DFT results

Calculations on a (112̄0)-oriented surface of magnesium indium titanium nitride (MgIn₂TiN₄) in P6̄m2 (7.0 Å film) with PET-OMat-S (machine-learned potential) yield a surface energy σ of 1.20 J m-2. With LDA, we obtain for the (10-10) surface of Rb2SnF6 in P-3m1 (5.4 Å film) (remark: doubtful: it includes the strain energy of another functional's geometry) a surface energy σ of 0.29 J m-2.